Relaxed structures from a DFT study of interstitial H at the threading edge (a-type) dislocation in GaN (P63mc)

They can include metastable forms and reference structures, such as a clean host or a free molecule. Learned potentials proposed many of the starting structures, and made any amorphous part.

The defect in the dipole's cell (Ga340HN340, charge +1), relaxed in r2SCAN:
681
Lattice="27.1075 0 -0.0001 1.6682 27.6389 -0.0003 0 0 10.3674" pbc="T T T"
Ga 16.102 0.3 0.001
Ga 12.702 0.497 0
Ga 18.028 8.42 -0.001
Ga 19.625 11.16 0.004
Ga 22.702 11.152 0.002
Ga 16.583 11.295 0.002
Ga 21.164 13.891 0.009
Ga 18.139 14.019 0.009
Ga 24.206 13.981 0.001
Ga 15.167 14.27 0.001
Ga 19.676 16.687 0.023
Ga 16.748 17.025 0.011
Ga 25.592 16.993 0.001
Ga 13.757 17.238 0.004
Ga 23.895 19.733 0.024
Ga 18.449 19.766 0.024
Ga 15.435 19.969 0.011
Ga 12.34 20.106 0.003
Ga 20.978 22.362 0.02
Ga 17.508 22.589 0.006
Ga 14.167 22.776 0.002
Ga 19.4 25.158 0.011
Ga 15.982 25.365 0.005
Ga 12.607 25.544 0
Ga 21.207 19.217 0.15
N 18.028 8.429 1.948
N 21.159 8.378 1.947
N 24.297 8.423 1.945
N 14.935 8.571 1.946
N 27.404 8.563 1.941
N 3.321 8.791 1.931
N 11.918 8.786 1.936
N 6.14 9.19 1.882
N 9.101 9.181 1.885
N 19.631 11.177 1.943
N 22.697 11.168 1.941
N 16.596 11.32 1.944
N 25.746 11.292 1.937
N 1.629 11.53 1.934
N 13.606 11.538 1.939
N 4.566 11.823 1.917
N 10.674 11.823 1.921
N 7.622 11.941 1.913
N 21.164 13.916 1.939
N 24.19 14.001 1.933
N 18.161 14.057 1.944
N 15.187 14.298 1.944
N 27.153 14.279 1.936
N 3.028 14.516 1.928
N 12.211 14.527 1.935
N 6.078 14.656 1.927
N 9.165 14.659 1.929
N 22.663 16.642 1.913
N 19.709 16.763 1.946
N 25.569 17.031 1.943
N 1.468 17.232 1.931
N 13.771 17.26 1.945
N 4.523 17.378 1.933
N 7.621 17.431 1.935
N 10.718 17.391 1.94
N 26.923 19.94 1.923
N 2.9 20.081 1.934
N 12.337 20.111 1.948
N 6.042 20.164 1.939
N 9.199 20.175 1.943
N 25.001 22.557 1.874
N 28.204 22.711 1.929
N 4.358 22.837 1.943
N 7.62 22.896 1.949
N 2.582 25.431 1.949
N 19.475 0.156 1.965
N 22.825 0.183 1.959
N 16.11 0.264 1.967
N 26.229 0.338 1.954
N 2.534 0.519 1.957
N 12.708 0.464 1.966
N 5.936 0.674 1.965
N 9.307 0.654 1.968
N 17.837 2.914 1.96
N 21.148 2.881 1.957
N 24.474 2.936 1.955
N 14.492 3.041 1.962
N 0.743 3.077 1.956
N 11.088 3.245 1.966
N 4.163 3.27 1.962
N 7.628 3.45 1.978
N 19.526 5.622 1.954
N 22.783 5.625 1.953
N 16.264 5.7 1.957
N 26.062 5.707 1.953
N 2.282 5.869 1.956
N 12.96 5.857 1.961
N 5.699 6.144 1.968
N 9.554 6.131 1.971
N 16.768 17.052 1.952
N 21.251 19.477 1.999
N 18.441 19.789 1.958
N 23.881 19.795 1.963
N 15.427 19.982 1.952
N 20.916 22.311 1.989
N 17.483 22.57 1.97
N 14.159 22.76 1.962
N 10.882 22.871 1.955
N 22.832 25.032 1.97
N 19.411 25.116 1.98
N 26.28 25.242 1.952
N 15.987 25.334 1.969
N 12.61 25.52 1.964
N 5.945 25.567 1.954
N 9.276 25.603 1.96
H 24.364 21.837 2.212
Ga 19.486 2.016 2.588
Ga 22.819 2.039 2.585
Ga 16.139 2.117 2.591
Ga 26.192 2.177 2.585
Ga 12.75 2.311 2.593
Ga 2.491 2.358 2.588
Ga 5.921 2.534 2.593
Ga 9.327 2.516 2.595
Ga 21.154 4.726 2.588
Ga 17.877 4.761 2.589
Ga 24.44 4.779 2.586
Ga 0.657 4.913 2.586
Ga 14.574 4.884 2.589
Ga 4.051 5.107 2.591
Ga 11.198 5.086 2.594
Ga 7.633 5.317 2.631
Ga 16.432 7.539 2.593
Ga 19.577 7.462 2.592
Ga 22.742 7.464 2.59
Ga 25.899 7.544 2.589
Ga 1.904 7.691 2.588
Ga 13.335 7.684 2.592
Ga 4.916 7.906 2.587
Ga 10.324 7.897 2.59
Ga 21.162 10.208 2.594
Ga 18.071 10.262 2.595
Ga 24.258 10.254 2.592
Ga 15.029 10.412 2.593
Ga 27.317 10.399 2.588
Ga 3.202 10.631 2.582
Ga 12.038 10.629 2.586
Ga 6.12 10.978 2.581
Ga 9.121 10.973 2.583
Ga 19.626 12.993 2.599
Ga 22.701 12.983 2.596
Ga 25.75 13.116 2.589
Ga 16.601 13.153 2.595
Ga 1.616 13.372 2.582
Ga 13.623 13.381 2.589
Ga 4.589 13.632 2.583
Ga 10.653 13.635 2.587
Ga 7.622 13.739 2.584
Ga 21.157 15.706 2.608
Ga 24.225 15.802 2.593
Ga 18.147 15.874 2.601
Ga 15.197 16.139 2.596
Ga 27.148 16.121 2.584
Ga 3.037 16.339 2.583
Ga 12.205 16.354 2.591
Ga 6.085 16.472 2.584
Ga 9.159 16.477 2.587
Ga 22.704 18.384 2.59
Ga 19.723 18.554 2.631
Ga 16.853 18.893 2.605
Ga 25.48 18.888 2.59
Ga 1.403 19.059 2.578
Ga 13.838 19.093 2.595
Ga 4.494 19.204 2.58
Ga 10.749 19.219 2.589
Ga 7.622 19.258 2.584
Ga 19.045 21.552 2.611
Ga 26.666 21.744 2.573
Ga 15.747 21.795 2.595
Ga 2.764 21.907 2.573
Ga 12.483 21.938 2.589
Ga 6.004 21.994 2.58
Ga 9.242 22.006 2.585
Ga 21.091 24.184 2.604
Ga 24.617 24.338 2.578
Ga 17.633 24.405 2.597
Ga 28.043 24.532 2.571
Ga 14.249 24.596 2.593
Ga 4.297 24.669 2.579
Ga 7.617 24.733 2.584
Ga 10.921 24.709 2.589
Ga 22.82 26.925 2.583
Ga 19.439 26.983 2.593
Ga 26.232 27.083 2.58
Ga 16.033 27.179 2.593
Ga 2.537 27.264 2.583
Ga 5.932 27.411 2.585
Ga 12.638 27.368 2.591
Ga 9.284 27.452 2.589
Ga 7.618 8.458 2.712
Ga 22.281 21.033 2.668
N 22.821 2.061 4.548
N 26.19 2.203 4.546
N 21.155 4.74 4.545
N 17.88 4.775 4.547
N 24.438 4.796 4.543
N 0.65 4.934 4.544
N 14.58 4.9 4.55
N 16.44 7.535 4.537
N 19.58 7.463 4.539
N 22.74 7.467 4.537
N 25.891 7.543 4.533
N 1.884 7.681 4.527
N 13.355 7.671 4.532
N 4.88 7.88 4.516
N 10.36 7.868 4.52
N 7.617 8.161 4.505
N 21.161 10.203 4.536
N 24.262 10.247 4.533
N 18.067 10.251 4.536
N 15.022 10.392 4.534
N 27.323 10.384 4.528
N 3.211 10.611 4.522
N 12.029 10.607 4.527
N 6.135 10.936 4.499
N 9.106 10.93 4.501
N 19.618 12.981 4.535
N 22.705 12.974 4.532
N 16.585 13.129 4.534
N 25.762 13.101 4.527
N 1.631 13.35 4.525
N 13.608 13.359 4.532
N 4.603 13.611 4.516
N 10.639 13.611 4.52
N 7.622 13.719 4.513
N 21.155 15.693 4.534
N 18.126 15.844 4.533
N 24.224 15.791 4.523
N 15.188 16.119 4.539
N 27.155 16.097 4.526
N 3.043 16.326 4.524
N 12.196 16.336 4.532
N 6.088 16.461 4.523
N 9.155 16.464 4.526
N 22.648 18.396 4.498
N 19.705 18.5 4.531
N 25.459 18.838 4.526
N 16.87 18.874 4.547
N 1.381 19.055 4.525
N 13.846 19.081 4.543
N 4.485 19.201 4.529
N 10.751 19.213 4.537
N 7.62 19.255 4.533
N 22.859 21.396 4.536
N 26.494 21.745 4.533
N 2.715 21.915 4.537
N 5.99 22.004 4.54
N 9.242 22.014 4.544
N 24.579 24.329 4.538
N 28.021 24.546 4.536
N 4.289 24.688 4.542
N 7.616 24.75 4.547
N 26.224 27.101 4.545
N 2.533 27.29 4.546
N 19.485 2.036 4.552
N 16.139 2.139 4.555
N 12.749 2.337 4.558
N 2.49 2.388 4.551
N 9.325 2.537 4.566
N 5.922 2.556 4.563
N 4.045 5.133 4.554
N 11.203 5.109 4.558
N 7.63 5.327 4.59
N 19.148 21.542 4.588
N 15.781 21.799 4.564
N 12.495 21.945 4.552
N 21.099 24.188 4.578
N 17.645 24.419 4.566
N 14.255 24.614 4.558
N 10.923 24.726 4.552
N 22.818 26.948 4.553
N 19.439 27.001 4.562
N 16.033 27.203 4.559
N 5.931 27.436 4.551
N 12.637 27.391 4.558
N 9.284 27.473 4.555
Ga 19.471 0.191 5.181
Ga 22.829 0.219 5.176
Ga 16.103 0.297 5.184
Ga 26.231 0.371 5.175
Ga 12.702 0.496 5.184
Ga 2.536 0.552 5.177
Ga 5.936 0.697 5.179
Ga 9.304 0.677 5.182
Ga 17.834 2.939 5.18
Ga 21.149 2.904 5.178
Ga 24.478 2.964 5.175
Ga 0.744 3.108 5.175
Ga 14.489 3.069 5.18
Ga 4.163 3.305 5.176
Ga 11.085 3.278 5.179
Ga 7.626 3.462 5.18
Ga 19.528 5.632 5.178
Ga 22.783 5.636 5.176
Ga 16.267 5.709 5.177
Ga 26.06 5.719 5.173
Ga 2.276 5.882 5.168
Ga 12.965 5.866 5.171
Ga 5.702 6.173 5.165
Ga 9.551 6.157 5.167
Ga 18.028 8.419 5.183
Ga 21.16 8.372 5.182
Ga 24.298 8.416 5.18
Ga 27.402 8.549 5.178
Ga 14.938 8.554 5.182
Ga 3.314 8.768 5.175
Ga 11.925 8.762 5.179
Ga 6.171 9.133 5.154
Ga 9.069 9.124 5.156
Ga 19.624 11.158 5.188
Ga 22.702 11.15 5.186
Ga 16.582 11.295 5.185
Ga 25.758 11.272 5.181
Ga 1.643 11.504 5.174
Ga 13.593 11.512 5.18
Ga 4.587 11.794 5.17
Ga 10.653 11.792 5.173
Ga 7.622 11.916 5.168
Ga 21.162 13.887 5.195
Ga 18.138 14.019 5.192
Ga 24.205 13.977 5.188
Ga 27.175 14.248 5.176
Ga 15.166 14.269 5.185
Ga 3.047 14.493 5.175
Ga 12.191 14.503 5.181
Ga 6.086 14.64 5.174
Ga 9.157 14.642 5.176
Ga 22.672 16.618 5.209
Ga 19.674 16.686 5.211
Ga 16.748 17.025 5.195
Ga 25.588 16.988 5.18
Ga 1.477 17.215 5.177
Ga 13.757 17.238 5.188
Ga 4.529 17.367 5.176
Ga 7.621 17.423 5.178
Ga 10.71 17.378 5.182
Ga 23.862 19.693 5.192
Ga 18.45 19.765 5.219
Ga 26.889 19.923 5.177
Ga 15.436 19.968 5.195
Ga 2.887 20.078 5.172
Ga 12.34 20.106 5.186
Ga 6.038 20.165 5.176
Ga 9.198 20.174 5.18
Ga 24.71 22.502 5.151
Ga 17.516 22.586 5.206
Ga 28.131 22.719 5.173
Ga 14.168 22.775 5.189
Ga 4.337 22.85 5.174
Ga 7.616 22.909 5.178
Ga 10.883 22.884 5.182
Ga 19.403 25.148 5.193
Ga 22.818 25.093 5.181
Ga 26.278 25.265 5.171
Ga 15.983 25.363 5.19
Ga 2.578 25.456 5.173
Ga 12.607 25.544 5.184
Ga 5.945 25.59 5.176
Ga 9.275 25.624 5.18
Ga 21.046 22.335 5.266
Ga 21.206 19.193 5.358
N 19.473 0.165 7.148
N 22.825 0.19 7.143
N 26.225 0.333 7.138
N 2.531 0.515 7.141
N 5.935 0.672 7.149
N 17.835 2.917 7.144
N 21.148 2.883 7.141
N 24.475 2.937 7.139
N 14.491 3.041 7.146
N 0.742 3.076 7.139
N 4.162 3.268 7.146
N 19.526 5.623 7.138
N 22.784 5.625 7.136
N 16.263 5.7 7.141
N 26.063 5.707 7.136
N 2.281 5.869 7.14
N 12.96 5.857 7.144
N 18.028 8.429 7.132
N 21.16 8.379 7.131
N 24.297 8.424 7.128
N 14.935 8.57 7.13
N 27.404 8.563 7.125
N 3.321 8.79 7.115
N 11.918 8.785 7.119
N 6.139 9.189 7.066
N 9.101 9.181 7.069
N 19.631 11.177 7.128
N 22.697 11.169 7.125
N 16.594 11.317 7.127
N 25.744 11.294 7.122
N 1.63 11.528 7.117
N 13.605 11.537 7.123
N 4.566 11.823 7.101
N 10.674 11.823 7.104
N 7.622 11.942 7.097
N 21.165 13.918 7.124
N 18.155 14.048 7.127
N 24.187 14.009 7.119
N 15.185 14.296 7.128
N 27.156 14.273 7.119
N 3.027 14.517 7.113
N 12.21 14.527 7.119
N 6.077 14.656 7.11
N 9.164 14.66 7.113
N 19.69 16.739 7.131
N 22.658 16.683 7.124
N 25.577 17.012 7.12
N 16.763 17.05 7.136
N 1.466 17.235 7.117
N 13.768 17.26 7.129
N 4.522 17.38 7.116
N 7.62 17.432 7.119
N 10.717 17.392 7.123
N 23.91 19.737 7.117
N 18.432 19.785 7.148
N 26.904 19.934 7.11
N 15.426 19.981 7.135
N 2.892 20.081 7.116
N 12.337 20.111 7.131
N 6.038 20.164 7.122
N 9.197 20.175 7.127
N 24.7 22.477 7.112
N 28.126 22.692 7.123
N 4.335 22.832 7.129
N 14.171 22.756 7.148
N 7.614 22.894 7.134
N 10.884 22.87 7.14
N 26.266 25.23 7.132
N 2.57 25.42 7.133
N 12.613 25.518 7.148
N 5.94 25.564 7.138
N 9.275 25.602 7.144
N 16.11 0.265 7.151
N 12.71 0.461 7.15
N 9.307 0.653 7.152
N 11.088 3.244 7.15
N 7.627 3.449 7.162
N 5.699 6.144 7.152
N 9.554 6.13 7.155
N 21.202 19.486 7.152
N 21.079 22.32 7.215
N 17.532 22.555 7.167
N 19.415 25.119 7.163
N 22.823 25.07 7.151
N 15.993 25.328 7.154
Ga 26.51 21.735 7.727
Ga 24.589 24.321 7.741
Ga 19.484 2.021 7.772
Ga 22.82 2.043 7.769
Ga 16.139 2.118 7.774
Ga 26.191 2.175 7.768
Ga 12.75 2.309 7.777
Ga 2.49 2.356 7.772
Ga 5.921 2.533 7.777
Ga 9.327 2.515 7.779
Ga 21.154 4.727 7.771
Ga 17.876 4.762 7.773
Ga 24.441 4.78 7.77
Ga 0.657 4.912 7.769
Ga 14.574 4.884 7.773
Ga 4.051 5.106 7.774
Ga 11.197 5.086 7.777
Ga 7.633 5.316 7.814
Ga 16.432 7.54 7.776
Ga 19.577 7.463 7.776
Ga 22.742 7.465 7.774
Ga 25.899 7.544 7.772
Ga 1.904 7.691 7.772
Ga 13.334 7.684 7.776
Ga 4.916 7.906 7.771
Ga 10.324 7.896 7.774
Ga 21.162 10.209 7.778
Ga 18.071 10.262 7.779
Ga 24.258 10.255 7.775
Ga 15.027 10.411 7.776
Ga 27.316 10.4 7.772
Ga 3.203 10.63 7.766
Ga 12.037 10.628 7.77
Ga 6.12 10.979 7.765
Ga 9.121 10.973 7.766
Ga 19.626 12.995 7.782
Ga 22.7 12.985 7.779
Ga 16.598 13.148 7.779
Ga 25.747 13.121 7.772
Ga 1.617 13.369 7.766
Ga 13.622 13.381 7.773
Ga 4.589 13.633 7.767
Ga 10.652 13.635 7.771
Ga 7.622 13.74 7.768
Ga 21.159 15.715 7.785
Ga 24.213 15.818 7.775
Ga 18.137 15.864 7.786
Ga 15.193 16.139 7.778
Ga 27.151 16.113 7.768
Ga 3.036 16.342 7.766
Ga 12.203 16.354 7.775
Ga 6.084 16.474 7.767
Ga 9.158 16.477 7.77
Ga 19.731 18.544 7.793
Ga 22.633 18.478 7.783
Ga 25.482 18.85 7.772
Ga 16.854 18.893 7.788
Ga 1.392 19.067 7.762
Ga 13.838 19.094 7.779
Ga 4.488 19.207 7.764
Ga 10.748 19.22 7.773
Ga 7.62 19.259 7.768
Ga 23.044 21.427 7.769
Ga 19.168 21.522 7.772
Ga 15.774 21.79 7.773
Ga 2.724 21.903 7.754
Ga 12.489 21.938 7.772
Ga 5.992 21.994 7.763
Ga 9.24 22.006 7.768
Ga 21.106 24.194 7.775
Ga 17.647 24.395 7.778
Ga 28.024 24.52 7.757
Ga 14.254 24.593 7.775
Ga 4.289 24.665 7.763
Ga 7.615 24.732 7.768
Ga 10.922 24.708 7.772
Ga 22.819 26.938 7.77
Ga 19.44 26.985 7.774
Ga 26.225 27.076 7.763
Ga 16.036 27.175 7.776
Ga 2.532 27.257 7.765
Ga 5.929 27.409 7.769
Ga 12.639 27.366 7.775
Ga 9.284 27.451 7.772
Ga 7.617 8.458 7.896
N 19.485 2.036 9.737
N 16.138 2.14 9.738
N 22.821 2.063 9.733
N 26.192 2.207 9.729
N 12.749 2.338 9.741
N 2.49 2.389 9.735
N 9.325 2.538 9.749
N 5.923 2.556 9.746
N 21.155 4.741 9.729
N 17.88 4.775 9.731
N 24.438 4.797 9.727
N 0.651 4.935 9.728
N 14.58 4.901 9.733
N 4.045 5.133 9.737
N 11.203 5.11 9.741
N 16.441 7.535 9.721
N 19.58 7.464 9.723
N 22.74 7.467 9.721
N 25.891 7.544 9.717
N 1.884 7.682 9.71
N 13.355 7.671 9.716
N 4.88 7.88 9.7
N 10.36 7.868 9.704
N 7.617 8.161 9.689
N 21.162 10.204 9.72
N 24.261 10.248 9.716
N 18.067 10.252 9.72
N 15.022 10.393 9.718
N 27.322 10.384 9.712
N 3.211 10.611 9.706
N 12.03 10.608 9.711
N 6.135 10.936 9.682
N 9.107 10.93 9.685
N 19.62 12.984 9.719
N 22.706 12.977 9.716
N 16.585 13.13 9.719
N 25.762 13.103 9.71
N 1.631 13.35 9.709
N 13.608 13.359 9.716
N 4.604 13.611 9.7
N 10.639 13.611 9.704
N 7.622 13.719 9.697
N 21.157 15.699 9.713
N 18.126 15.845 9.721
N 24.23 15.798 9.705
N 15.188 16.119 9.723
N 27.157 16.096 9.712
N 3.045 16.325 9.707
N 12.196 16.336 9.716
N 6.089 16.461 9.707
N 9.155 16.464 9.71
N 22.662 18.437 9.706
N 19.711 18.503 9.722
N 25.471 18.837 9.717
N 16.87 18.875 9.732
N 1.389 19.056 9.709
N 13.846 19.081 9.727
N 4.489 19.201 9.712
N 10.751 19.213 9.721
N 7.621 19.255 9.716
N 15.784 21.797 9.744
N 26.521 21.75 9.691
N 2.724 21.915 9.715
N 12.497 21.944 9.734
N 5.993 22.004 9.721
N 9.243 22.014 9.727
N 17.648 24.422 9.749
N 24.601 24.357 9.714
N 14.256 24.615 9.741
N 28.025 24.552 9.722
N 4.29 24.69 9.726
N 10.924 24.726 9.735
N 7.616 24.751 9.73
N 22.82 26.949 9.743
N 19.439 27.005 9.745
N 26.229 27.111 9.728
N 16.034 27.204 9.742
N 2.534 27.293 9.728
N 5.932 27.436 9.735
N 12.637 27.392 9.742
N 9.284 27.473 9.739
N 7.631 5.327 9.773
N 19.167 21.541 9.759
N 23.093 21.473 9.759
N 21.102 24.203 9.762
Ga 5.702 6.173 10.349
Ga 6.171 9.133 10.337
Ga 9.069 9.124 10.339
Ga 26.901 19.933 10.347
Ga 24.766 22.518 10.283
Ga 28.143 22.719 10.336
Ga 19.473 0.191 10.364
Ga 22.831 0.221 10.359
Ga 26.234 0.375 10.358
Ga 2.537 0.554 10.36
Ga 5.937 0.698 10.362
Ga 9.304 0.678 10.365
Ga 17.835 2.94 10.363
Ga 21.15 2.905 10.361
Ga 24.478 2.965 10.359
Ga 0.745 3.11 10.358
Ga 14.489 3.07 10.364
Ga 4.164 3.305 10.359
Ga 11.085 3.278 10.363
Ga 7.627 3.462 10.363
Ga 19.528 5.633 10.362
Ga 22.783 5.637 10.36
Ga 16.267 5.709 10.361
Ga 26.06 5.72 10.356
Ga 2.277 5.883 10.351
Ga 12.965 5.867 10.355
Ga 9.551 6.157 10.351
Ga 21.16 8.373 10.366
Ga 24.298 8.416 10.363
Ga 27.402 8.549 10.361
Ga 14.938 8.554 10.366
Ga 3.314 8.769 10.358
Ga 11.925 8.762 10.362
Ga 25.757 11.274 10.364
Ga 1.643 11.504 10.358
Ga 13.593 11.512 10.364
Ga 4.587 11.794 10.353
Ga 10.653 11.792 10.356
Ga 7.622 11.916 10.352
Ga 27.176 14.249 10.361
Ga 3.048 14.493 10.358
Ga 12.191 14.503 10.365
Ga 6.086 14.64 10.358
Ga 9.157 14.642 10.36
Ga 22.676 16.63 10.363
Ga 1.479 17.216 10.358
Ga 4.53 17.367 10.359
Ga 7.621 17.423 10.361
Ga 10.71 17.378 10.366
Ga 2.893 20.08 10.356
Ga 6.04 20.165 10.359
Ga 9.199 20.174 10.364
Ga 4.342 22.851 10.353
Ga 7.617 22.909 10.36
Ga 10.884 22.884 10.365
Ga 22.836 25.088 10.363
Ga 26.281 25.277 10.352
Ga 2.581 25.459 10.355
Ga 5.946 25.591 10.359
Ga 9.275 25.624 10.364
